First-principles data

| Formula | Case | Theory | Remark | Result |
|---|---|---|---|---|
| transition state in the aqueous cleavage of the Ga-P bond of GaCl2(H2O)-PH2 (a cluster model of GaP) by OH⁻ | 3 further explicit waters, etchant at 1 mol/L, hydrolysis; at this point: Ga-O forms, Ga-P breaks and H transfer | ωB97M-V/SMD//B3LYP-D4 | - | Ga-P WBO (bond to leaving group) 0.25; q_IAO(central Ga) 0.98 e; IAO charge on the leaving P -0.62 e; Ga-O Wiberg bond order (forming bond) 0.44 |
| TS1 (Ga(OH)2(H2O)-PH2 + HCl, Ga–P cleavage, GaP cluster model, aq.) | 3 further explicit waters, etchant at 1 mol/L, its parts already together, a path on which the metal first binds the new group; at this point: Ga-Cl forms | ωB97M-V/SMD//B3LYP-D4 | the vibrations don't confirm a saddle | Ga-P WBO (bond to leaving group) 0.98; q_IAO(central Ga) 1.08 e; IAO charge on the leaving P -0.18 e; Ga-Cl Wiberg bond order (forming bond) 0.15 |
| the first intermediate in the aqueous cleavage of the Ga-P bond of GaCl2(H2O)-PH2 (a cluster model of GaP) by H3PO4 | 3 further explicit waters, etchant at 1 mol/L, a path on which the metal first binds the new group; at this point: with the bond whole and a new group other than water on the metal | ωB97M-V/SMD//B3LYP-D4 | - | Ga-P WBO (bond to leaving group) 0.95; q_IAO(central Ga) 0.77 e; IAO charge on the leaving P -0.19 e |
| the first transition state in the aqueous cleavage of the Ga-P bond of Ga(OH)2(H2O)-PH2 (a cluster model of GaP) by water | 2 further explicit waters, in pure water, hydrolysis; at this point: H transfer | ωB97M-V/SMD//B3LYP-D4 | - | Ga-P WBO (bond to leaving group) 0.74; q_IAO(central Ga) 1.18 e; IAO charge on the leaving P -0.01 e |
| second intermediate in the cleavage of the Ga–P bond of the GaP cluster model Ga(OH)2(H2O)-PH2 by HF2⁻ in aqueous solution | 3 further explicit waters, etchant at 1 mol/L, a path on which the metal first binds the new group; at this point: with the bond whole and a new group other than water on the metal | ωB97M-V/SMD//B3LYP-D4 | - | Ga-P WBO (bond to leaving group) 0.42; q_IAO(central Ga) 1.25 e; IAO charge on the leaving P 0.22 e; Wiberg bond index (WBI) for the new Ga-F bond 0.54 |
| TS3 for Ga–P cleavage by HBr in the GaP cluster model Ga(OH)2(H2O)-PH2 in aqueous solution | 3 further explicit waters, etchant at 1 mol/L, its parts already together, a path on which the metal first binds the new group; at this point: Ga-P breaks | ωB97M-V/SMD//B3LYP-D4 | - | Ga-P WBO (bond to leaving group) 0.23; q_IAO(central Ga) 1.08 e; IAO charge on the leaving P 0.13 e |
| the third transition state in the aqueous oxidation of the Ga-P bond of Ga(OH)2(H2O)-PH2 (a cluster model of GaP) by Br2 | 3 further explicit waters, etchant at 1 mol/L, multistep oxidation; at this point: Ga-Br forms and P-Br breaks | ωB97M-V/SMD//B3LYP-D4 | the vibrations don't confirm a saddle | Ga-P WBO (bond to leaving group) 0.61; q_IAO(central Ga) 1.16 e; IAO charge on the leaving P 0.42 e; Ga-Br Wiberg bond order (forming bond) 0.22 |
| the second transition state in the aqueous cleavage of the Ga-P bond of Ga(OH)2(H2O)-PH2 (a cluster model of GaP) by acid hydrolysis with H3O⁺ | 3 further explicit waters, etchant at 1 mol/L, hydrolysis; at this point: Ga-P breaks | ωB97M-V/SMD//B3LYP-D4 | - | Ga-P WBO (bond to leaving group) 0.16; q_IAO(central Ga) 1.37 e; IAO charge on the leaving P 0.10 e |